DFT results

## tetragonal LiGaO2 (lithium metagallate) [No. 141], (001) facet, 6.4 Å film
DFT (LDA) results
electron affinity: 4.7 eV

## rhombohedral ordered W0.5Mo0.5S2 [No. 160], under +1% of biaxial strain in the (0001) plane
PBE+D3(BJ) results
cell parameter a: 3.185 angstrom
c-axis length: 35.89 angstrom

## YSc2InN4 [I4/mmm]
PET-MAD-S 1.6 (machine-learned potential) results
formation enthalpy: -1.5 eV/atom

## monoclinic ordered Ga0.5Al0.5P [No. 8], neutral P vacancy defect (site 3 of 6), 36-atom cell
DFT (r2SCAN) results
avg. 1NN radial relaxation around the defect (+ outward, − inward): -0.175 angstrom
max. displacement of host atoms: 0.223 angstrom

## rhombohedral ScAlO3 (scandium orthoaluminate) [No. 161], Zr at the Sc position, 25% Zr
optB88-vdW results
total spin moment per cell: 0.998 Bohr magnetons
highest spin moment of any atom: 0.427 Bohr magnetons

## trigonal Ga4TeSSe2 [No. 156], I at the S position, 1 in 4
r2SCANh results
remark: doubtful
total spin moment per cell: 0.500 Bohr magnetons
highest spin moment of any atom: 0.024 Bohr magnetons

## trigonal Sc2Ge2S5 [No. 164], nanosheet, 2 layers
rev-vdW-DF2 results
calculated band gap: 1.0 eV

## ScAlN2 [P3m1], (11-20) surface, 8.3 Å film
DFT (PBEsol) results
specific surface energy: 1.6 J m-2

## HfGa [P-6m2], (11-20) surface, 7.8 Å film
PET-OMat-S (machine-learned potential) results
specific surface energy: 1.3 J m-2

## Co2Ni2Cu, (001) film, about 12 Å thick (on the ordered crystal's own axes)
PW91 results
near-Fermi-level density of states (DOS, window half-width ≈ 0.2 eV): 1.112 states/eV per atom
near-EF spin polarization: -73.09 %
highest spin moment of any atom: 1.872 Bohr magnetons

## TiNbGeSi3 [C222]
DFT (PBEsol) results
mean atomic volume: 14 Å³ per atom

## trigonal GaInSeTe [No. 156], nanosheet, 1 layer
PBE+D3(BJ) results
remark: doubtful
ionization energy: 5.1 eV